Computed values

Task: estimate the r2SCAN+rVV10 result for Mo3Hg8O13 (space group No. 13).
Answer: net magnetization 0.00 μB per atom